Simulation summary

According to DFT (r2SCAN), the S$_{i}$ defect in Mg$_{2}$Ag$_{5}$Sn (No. 55) has a volume change on inserting one S atom of 29.6 Å3 and a ΔM$_{tot}$ of the cell on adding one S atom of 0.00 Bohr magnetons.
At the DFT (r2SCAN) level, the S$_{i}$ defect in Nb$_{3}$SiC (No. 63) (remark: with one C atom pushed out of its site) shows a volume change on inserting one S atom of 18.3 Å3.
At the DFT (r2SCAN) level, the S$_{i}$ defect in Ti$_{4}$TaN$_{4}$ (No. 87) (remark: with one N atom pushed out of its site) shows a volume change on inserting one S atom of 13.2 Å3.
At the r2SCAN+rVV10 level, the S$_{i}$ defect in InSnSb (No. 156) shows a volume change on inserting one S atom of 31.9 Å3 and a ΔM$_{tot}$ of the cell on adding one S atom of 0.00 Bohr magnetons.
At the DFT (r2SCAN) level, the S$_{i}$ defect in MnP-type nickel monosilicide (No. 62) shows a volume change on inserting one S atom of 21.3 Å3 and a ΔM$_{tot}$ of the cell on adding one S atom of 0.00 Bohr magnetons.
At the DFT (r2SCAN) level, the S$_{i}$ defect in La$_{3}$PbSn$_{6}$ (No. 65) shows a volume change on inserting one S atom of 20.9 Å3 and a ΔM$_{tot}$ of the cell on adding one S atom of 0.00 Bohr magnetons.
According to DFT (r2SCAN), the S$_{i}$ defect in V$_{5}$C$_{2}$ (No. 15) has a volume change on inserting one S atom of 14.3 Å3 and a ΔM$_{tot}$ of the cell on adding one S atom of 0.00 Bohr magnetons.
According to DFT (r2SCAN), the S$_{i}$ defect in V$_{4}$C (No. 141) (remark: with one C atom pushed out of its site) has a volume change on inserting one S atom of 13.4 Å3.